Calculated properties

[r2SCAN0] Sr24Hf5TiO36 in P-3: density = 5.94 g/cm³, energy above competing phases = 70 meV/atom